First-principles data

* R3c-LiNbO3, 180° wall on (10-10), ferroelectric X wall, ε_1 = ε_2 = -2% (axis 3 polar): LDA on r2SCAN+rVV10 geometries (remark: not checked against measurements; the cell's two walls differ) γ_DW 152.1 mJ/m², Peierls barrier of the domain wall per unit area 31.9 mJ/m²
* (31-40)-plane 180° domain wall of wz-BN, kinked IDB*, kink spacing 3½ cells, migrating by kink motion, +2% biaxial strain perpendicular to the polar axis: r2SCAN+rVV10 (remark: not checked against measurements) γ_DW 842.2 mJ/m², Peierls barrier of the domain wall per unit area 450.8 mJ/m², field for barrierless sideways motion of the domain wall as a whole at T = 0 K 68 MV/cm, polarization change across the domain wall 414.2 μC/cm²
* the 180° domain wall on (21-30) in wurtzite Ga0.815Sc0.185N, an IDB* with a kink every 2½ cells, whose step moves those kinks, one random arrangement of 216 sites: r2SCAN on r2SCAN+rVV10 geometries (remark: not checked against measurements) γ_DW 280 mJ/m²
* 180° (100) domain wall of tetragonal BaTiO3, equibiaxial strain of -1.5% transverse to the polar axis: r²SCAN (remark: not checked against measurements) γ_DW 22.5 mJ/m², polarization change across the domain wall 97.2 μC/cm²
* the 180° domain wall on (10-10) in wurtzite CuBr, the zigzag inversion boundary IDB*: RPA@r2SCAN on r2SCAN+rVV10 geometries (remark: not checked against measurements; a lower form on the path isn't counted; in a short cell, with convergence untested) γ_DW 90 mJ/m², Peierls barrier of the domain wall per unit area 89.0 mJ/m²
* (10-10)-plane 180° domain wall of wz-CuI, zigzag inversion domain boundary IDB*: RPA@r2SCAN on r2SCAN+rVV10 geometries (remark: not checked against measurements; a lower form on the path isn't counted; in a short cell, with convergence untested) γ_DW 57 mJ/m², Peierls barrier of the domain wall per unit area 111.0 mJ/m²
* (31-40)-plane 180° domain wall of wz-ZnO, kinked IDB*, kink spacing 3½ cells, migrating by kink motion, +4% biaxial strain perpendicular to the polar axis: LDA on r2SCAN+rVV10 geometries (remark: not checked against measurements) γ_DW 151.2 mJ/m², Peierls barrier of the domain wall per unit area 36.0 mJ/m²
* (10-10)-plane 180° domain wall of wz-Al0.667Sc0.333N, zigzag inversion domain wall IDB*, one random distribution of the alloying elements, 216 sites in the model: HSE06 on r2SCAN+rVV10 geometries (remark: not checked against measurements) γ_DW 159 mJ/m², mean areal energy barrier for flat-wall motion over one step 338 mJ/m²
* 180° wall with an (100) wall plane in the polar o-phase (Pca2_1) of Hf0.5Zr0.5O2, with the tetragonal pattern reversed and the polar layers in register, cations ordered in planes that alternate along c, at +2% biaxial strain across the polar axis: HSE06 on r2SCAN+rVV10 geometries (remark: not checked against measurements) γ_DW 406.8 mJ/m², collective domain-wall motion barrier (one step, O crossing the cation plane) 25.4 mJ/m²
* (11-20)-plane 180° domain wall of wz-Al0.750Sc0.125Y0.125N, inversion domain boundary of armchair type, one random atomic arrangement on 240 sites, no configurational averaging: HSE06 on r2SCAN+rVV10 geometries (remark: not checked against measurements) γ_DW 227 mJ/m², mean areal energy barrier for flat-wall motion over one step 204 mJ/m²
* 180° (100) domain wall of tetragonal PbTiO3: r²SCAN (remark: not checked against measurements) γ_DW 309 mJ/m², Peierls barrier of the domain wall per unit area 444.1 mJ/m², polarization change across the domain wall 233.1 μC/cm²
* (11-20)-plane 180° domain wall of wz-Al0.750Ga0.250N, inversion domain boundary of armchair type, one random atomic arrangement on 240 sites, no configurational averaging: PBEsol on r2SCAN+rVV10 geometries (remark: not checked against measurements) γ_DW 316 mJ/m², mean areal energy barrier for flat-wall motion over one step 284 mJ/m²